DFT results

We ran r²SCAN+rVV10 on Cs2AuH2 (space group P21/m) and found that its energy of formation is -0.27 eV per atom.
We ran r²SCAN on LiMg6V6O13 (space group R-3) and found that its energy of formation is -2.63 eV per atom.
We ran r²SCAN on Ca2Zr4Ru3O2 (space group I4/mmm) and found that its energy of formation is -1.42 eV per atom.
When Ca16Hf15TeO48 (space group P1) is calculated with r²SCAN, the energy of formation is -3.52 eV per atom.
When CrO3 (space group Ama2) is calculated with r²SCAN+rVV10, the energy of formation is -1.66 eV per atom. As measured, it has a formation enthalpy of -140.9 kcal/mol (298 K).
When Nb3Cu2Ag2 (space group Fmmm) is calculated with r²SCAN, the energy of formation is 0.07 eV per atom.
We ran HSE on Mg2CrV6O12 (space group Cc) and found that its energy of formation is -2.70 eV per atom.
When TaAlSi38C40 (space group Pmm2) is calculated with r²SCAN+rVV10, the energy of formation is -0.29 eV per atom.